| crystal | space group | functional | remark | heat of formation [eV per atom] |
|---|---|---|---|---|
| Li2MnFeF7 | Imm2 | PBE+U | - | -2.9 |
| ordered PbS₀.₂₅Se₀.₇₅ | P4/mmm, No. 123 | PBEsol | - | -0.5 |
| Hf2Ta2NbC5 | R-3m | optB88-vdW | doubtful: it includes the strain energy of another functional's geometry | -0.9 |
| InBN2 | P-6m2 | SevenNet-0 (machine-learned potential) | doubtful: it includes the strain energy of another functional's geometry | 0.9 |